crystal; space group; functional; result
Pt3Ru; Pm-3m; PET-OMAD-S (machine-learned potential); "shear modulus (Hill average) 114.8 GPa; Young's modulus (Hill average) 302.9 GPa; highest zone-centre vibration of the computed cell 198.1 cm⁻¹; energy of mixing from Pt and Ru in the Fm-3m structure 33.92 meV/atom; Poisson's ratio (Hill average) 0.319; longitudinal speed of sound in a polycrystal 4.700 km/s"
MgCa2Te3; P-3m1; PET-OMAD-S (machine-learned potential); "shear modulus (Hill average) 27.01 GPa; Young's modulus (Hill average) 66.95 GPa; elastic constant C11 76.78 GPa; elastic constant C12 24.08 GPa; elastic constant C13 27.82 GPa; elastic constant C33 72.11 GPa"
In4PAs2Sb; R3m; PBEsol; "shear modulus (Hill average) 24.12 GPa; Young's modulus (Hill average) 62.90 GPa; elastic constant C11 89.31 GPa; elastic constant C12 38.70 GPa; elastic constant C13 31.39 GPa; elastic constant C33 99.45 GPa"
ScBaSiF; P4/nmm; PET-MAD-S 1.6 (machine-learned potential); "shear modulus (Hill average) 24.98 GPa; Young's modulus (Hill average) 63.41 GPa; elastic constant C11 100.5 GPa; elastic constant C12 22.06 GPa; elastic constant C13 31.70 GPa; elastic constant C33 53.70 GPa"